compound, space group, system, method, remark, result
zinc blende InSb, -, "In-site Be, in the growth that favours it most, with chemical potentials relative to the elements of 0 eV for Be and -0.41 eV for In", r²SCAN+rVV10 with HSE06 band edges, an unsure finite-size correction; not checked against measurements, formation energy with Fermi level at valence band top (charge -1) 0.72 eV; formation energy with Fermi level in mid gap 0.54 eV
cubic Sc₂O₃, -, "Ni interstitial defect, with the pure elements as reservoirs", hybrid DFT (HSE06), a lower state may be missing; a hybrid suits this metal reservoir poorly; not checked against measurements, formation energy with Fermi level at valence band top (charge 0) 3.69 eV
CdI2-type HfS₂, -, "Ru interstitial defect, in the growth that favours it most, with chemical potentials relative to the elements of 0 eV for Ru", r²SCAN+rVV10 with HSE06 band edges, a lower state may be missing; not converged with the cell's size; not checked against measurements, formation energy with Fermi level at valence band top (charge +4) -1.55 eV; formation energy with Fermi level at valence band top (charge +3) -1.58 eV
GaAl₃P₄, No. 215, "Al-site K, an ordered alloy, in the growth that favours it most, with chemical potentials relative to the elements of -0.84 eV for K and -1.11 eV for Al", r²SCAN with HSE06 band edges, not converged with the cell's size; not checked against measurements, formation energy with Fermi level at valence band top (charge +3) 4.06 eV; formation energy with Fermi level at valence band top (charge +2) 3.91 eV; formation energy with Fermi level at valence band top (charge +1) 3.88 eV; formation energy with Fermi level at valence band top (charge 0) 4.52 eV; formation energy with Fermi level at valence band top (charge -2) 7.19 eV